Q: What does rigid-ion Morse (force field) give for Ba$_{2}$CaO$_{3}$ (Immm)?
A: The volume is 18.2 Å³ per atom.

Task: estimate the PBEsol result for Au$_{2}$Ag (Cmcm).
Answer: volume 16.9 Å³ per atom

Task: estimate the HSE06 result for Sc$_{4}$SbTeS$_{3}$ (Cm).
Answer: volume 22.7 Å³ per atom

Q: What does SevenNet-0 (machine-learned potential) give for MnIr$_{3}$ (P6$_{3}$/mmc) (remark: not the ground state)?
A: The volume is 13.9 Å³ per atom.

Task: estimate the MACE-MPA-0 (machine-learned potential) result for Sc$_{4}$Ir$_{2}$Si (R$\bar{3}$m).
Answer: volume 18.8 Å³ per atom

Task: estimate the r2SCAN result for ordered Zn$_{0.5}$Cd$_{0.5}$WSe$_{4}$ (P2).
Answer: volume 22.7 Å³ per atom

Task: estimate the PET-OMat-S (machine-learned potential) result for Sc$_{2}$IrAl (P4/mmm).
Answer: volume 18.0 Å³ per atom

Q: What does PBEsol give for RhPt$_{3}$ (Fmmm)?
A: The volume is 14.6 Å³ per atom.

Task: estimate the PET-OMat-S (machine-learned potential) result for ordered Cd$_{0.2}$Hg$_{0.8}$S$_{0.2}$Te$_{0.8}$ (Imm2).
Answer: volume 34.6 Å³ per atom

Q: What does r2SCAN+rVV10 give for Ni2InGa2 (P-3m1)?
A: The volume is 14.9 Å³ per atom.

Task: estimate the HSE06 result for LiMnF4 (P21/c).
Answer: volume 11.1 Å³ per atom

Q: What does SevenNet-l3i5 (machine-learned potential) give for SrAuP (Cmc2$_{1}$)?
A: The volume is 24.9 Å³ per atom.

Task: estimate the SevenNet-l3i5 (machine-learned potential) result for PdPt$_{7}$Sn (Imm2).
Answer: volume 16.2 Å³ per atom

Task: estimate the r2SCAN result for Pt2AgB (P21/m).
Answer: volume 13.9 Å³ per atom

Q: What does PET-OMat-S (machine-learned potential) give for Pd$_{4}$Ni$_{2}$Pt$_{3}$ (Fmm2)?
A: The volume is 14.5 Å³ per atom.

Q: What does r2SCAN+SOC give for Y$_{3}$PdCu$_{2}$ (P4/mmm)?
A: The volume is 21.0 Å³ per atom.

Q: What does PBEsol give for In$_{4}$AlN$_{2}$As$_{3}$ (R3m)?
A: The volume is 21.5 Å³ per atom.

Task: estimate the PBEsol result for V$_{5}$MnRu$_{6}$ (Cmmm) (remark: not the ground state).
Answer: volume 13.1 Å³ per atom

Task: estimate the vdW-DF2 result for NaMg2AlS4 (I-42m).
Answer: volume 23.6 Å³ per atom

Q: What does HSE06 give for YLuS$_{3}$ (Cmcm)?
A: The volume is 22.0 Å³ per atom.

Task: estimate the SevenNet-0 (machine-learned potential) result for ordered Ba$_{2.5}$Sr$_{0.5}$S$_{2}$O (C2/m).
Answer: volume 28.8 Å³ per atom

Task: estimate the r2SCAN result for HfTaGe (I4/mmm).
Answer: volume 18.2 Å³ per atom

Q: What does r2SCAN give for Ca$_{4}$Mg$_{2}$CoRh$_{3}$ (C2)?
A: The volume is 21.6 Å³ per atom.

Task: estimate the PBEsol result for LaCu$_{2}$GaGe (P4/nmm).
Answer: volume 17.6 Å³ per atom